trigonal S₂Se₂TaW (space group P3m1, trigonal), neutral Ta_W, 24-atom supercell, referenced to the pure elements
functional: PBE+D3(BJ)
defect formation energy: -0.75 eV

rhombohedral AlLaO₃, neutral La_Al, 40-atom supercell, referenced to the pure elements
functional: DFT-LDA
remark: doubtful: it includes the strain energy of another functional's geometry
defect formation energy: 5.45 eV

monoclinic ordered Hf₀.₄Zr₀.₆N (space group C2/m, monoclinic), neutral V_N (site 3 of 3), 30-atom supercell, referenced to the pure elements
functional: DFT-LDA
remark: doubtful: it includes the strain energy of another functional's geometry
defect formation energy: 4.00 eV

monoclinic ordered Sc₀.₇₅Al₀.₂₅N (space group C2/m, monoclinic), neutral V_Sc (site 1 of 2), 32-atom supercell, referenced to the pure elements
functional: GGA-PBE
defect formation energy: 8.93 eV

α-cristobalite O₂Si (space group P4₁2₁2, tetragonal), neutral Hᵢ, supercell of 24 atoms, under silicon-rich conditions
functional: GGA-PBEsol
defect formation energy: 2.44 eV

hexagonal ordered Ta₀.₅Nb₀.₅N (space group P-6m2, hexagonal), neutral V_N (next to 6 Ta), 32-atom supercell, referenced to the pure elements
functional: GGA-PBEsol
remark: doubtful: it includes the strain energy of another functional's geometry
defect formation energy: 5.58 eV

Na2ClBr (space group R-3m), neutral Cl-on-Br antisite, 28-atom cell, from the pure elements
functional: r²SCAN+rVV10
defect formation energy: -0.37 eV

InGaZnO4 (space group R3m), neutral Zn vacancy, 28-atom cell, from the pure elements
functional: PET-OMat-S (machine-learned potential)
defect formation energy: 5.77 eV

trigonal CMo₂N₃Nb₂ (space group P3m1, trigonal), neutral V_Mo (next to 6 N), 32-atom supercell, referenced to the pure elements
functional: MACE-MPA-0 (machine-learned potential)
defect formation energy: 2.05 eV

PTe₂TiZr, neutral Te_P in a sheet, 35-atom supercell, referenced to the pure elements
functional: GGA-PBEsol
defect formation energy: 1.30 eV

trigonal ordered WS₀.₇₅Se₁.₂₅ (space group P3m1, trigonal), neutral V_W (site 2 of 4), 36-atom supercell, referenced to the pure elements
functional: MACE-MPA-0+D3(BJ) (machine-learned potential)
defect formation energy: 3.71 eV

ordered SnSe₀.₅S₁.₅, neutral Sn_Se in a sheet, 36-atom supercell, referenced to the pure elements
functional: GGA-PBE
defect formation energy: 1.15 eV

orthorhombic K₂NbO₆Sb (space group Pmm2, orthorhombic), neutral V_Sb, 40-atom supercell, referenced to the pure elements
functional: PET-OMat-S (machine-learned potential)
defect formation energy: 10.65 eV

cubic ordered Al₀.₂₅Ga₀.₇₅Sb (space group P-43m, cubic), neutral Liᵢ, 32-atom supercell, referenced to the pure elements
functional: optB88-vdW
remark: doubtful: it includes the strain energy of another functional's geometry
defect formation energy: -0.01 eV

trigonal As₂In₃P (space group P3m1, trigonal), neutral P_As (site 1 of 2), 24-atom supercell, referenced to the pure elements
functional: WC
remark: doubtful: it includes the strain energy of another functional's geometry
defect formation energy: 0.09 eV

orthorhombic Hf₃Nb₅N₈ (hafnium niobium nitride) (space group Pmm2, orthorhombic), neutral V_Nb (site 3 of 4), 32-atom supercell, referenced to the pure elements
functional: PET-MAD-S 1.6 (machine-learned potential)
defect formation energy: 2.23 eV

trigonal TaWSe₄ (tantalum tungsten selenide) (space group P-3m1, trigonal), neutral Hᵢ, 36-atom supercell, referenced to the pure elements
functional: rev-vdW-DF2
remark: doubtful: the cell's symmetry or starting geometry may have kept it from a lower structure
defect formation energy: 0.89 eV

CdNi3O4 (space group Pm-3m), neutral Ni-on-Cd antisite, 32-atom cell, from the pure elements
functional: GGA-PBEsol
defect formation energy: -1.25 eV

orthorhombic intermetallic FeAl₆ (space group Cmcm, orthorhombic), neutral Oᵢ, supercell of 28 atoms, under aluminum-rich conditions
functional: GGA-PBEsol
defect formation energy: -2.14 eV

orthorhombic ordered NbAs₀.₅P₀.₅ (space group Imm2, orthorhombic), neutral V_As, 36-atom supercell, referenced to the pure elements
functional: GGA-PBE
defect formation energy: 3.72 eV

1T-HfS₂ (space group P-3m1, trigonal), neutral Sᵢ, (0001) biaxial strain ε = -3%, 27-atom cell, Hf-rich limit
functional: MACE-MPA-0+D3(BJ) (machine-learned potential)
defect formation energy: 4.15 eV

trigonal Ge₃Si₈Sn (space group P3m1, trigonal), neutral V_Ge (site 3 of 3), 36-atom supercell, referenced to the pure elements
functional: r²SCAN
remark: doubtful: it includes the strain energy of another functional's geometry
defect formation energy: 3.87 eV

orthorhombic ordered Si₀.₅Ge₀.₅ (space group Cmc2₁, orthorhombic), neutral V_Si, (10-10) biaxial strain ε = +2.4%, 32-atom cell, Ge-rich limit
functional: GGA-PBEsol
defect formation energy: 2.77 eV

monoclinic ordered In₀.₅Ga₀.₂₅Al₀.₂₅N (space group Pm, monoclinic), neutral V_N (next to 1 Al), 32-atom supercell, referenced to the pure elements
functional: PET-OMat-S (machine-learned potential)
defect formation energy: 1.56 eV